{"compound": "CaMgTe2 (calcium magnesium telluride)", "space_group": "R-3m", "method": "r2SCAN+rVV10", "mean Bader charge (Ca) [e]": 1.46, "mean Bader charge (Mg) [e]": 1.65, "mean Bader charge (Te) [e]": -1.56}
{"compound": "K2TlAlF6", "space_group": "R-3", "method": "DFT (r2SCAN)", "mean Bader charge (K) [e]": 0.90, "mean Bader charge (Tl) [e]": 0.88, "mean Bader charge (Al) [e]": 2.63, "mean Bader charge (F) [e]": -0.89}
{"compound": "La4Ag2N", "space_group": "C2/m", "method": "DFT (r2SCAN)", "mean Bader charge (La) [e]": 1.12, "mean Bader charge (Ag) [e]": -1.33, "mean Bader charge (N) [e]": -1.83}
{"compound": "MgNiTiO9P2", "space_group": "Pnma", "method": "r2SCAN+U", "mean Bader charge (Mg) [e]": 1.80, "mean Bader charge (Ni) [e]": 1.41, "mean Bader charge (Ti) [e]": 2.42, "mean Bader charge (P) [e]": 3.89, "mean Bader charge (O) [e]": -1.49}
{"compound": "TlCuPdF5 (thallium copper palladium fluoride)", "space_group": "Imma", "method": "r2SCAN+U", "mean Bader charge (Tl) [e]": 0.92, "mean Bader charge (Cu) [e]": 1.47, "mean Bader charge (Pd) [e]": 1.10, "mean Bader charge (F) [e]": -0.70}
{"compound": "Sr3Rh4Zn2", "space_group": "C2/m", "method": "DFT (r2SCAN)", "mean Bader charge (Sr) [e]": 1.31, "mean Bader charge (Rh) [e]": -0.97, "mean Bader charge (Zn) [e]": -0.02}
{"compound": "intermetallic CsNa3Hg", "space_group": "P2_1/m", "method": "DFT (r2SCAN)", "mean Bader charge (Cs) [e]": 0.52, "mean Bader charge (Na) [e]": 0.46, "mean Bader charge (Hg) [e]": -1.90}
{"compound": "Ca3Pt7Si4 (calcium platinum silicide)", "space_group": "C2/m", "method": "DFT (r2SCAN)", "mean Bader charge (Ca) [e]": 1.40, "mean Bader charge (Pt) [e]": -1.12, "mean Bader charge (Si) [e]": 0.91}